crystal	space group	system	experimental value	theory	average electron effective mass [m_0]
niobium pentoxide	Pbam	-0.5% uniaxial strain along [010]	Nb2O5 (α): electron mass 4 m_e (oxygen-deficient, n-type, Seebeck effect)	GGA-PBEsol	0.72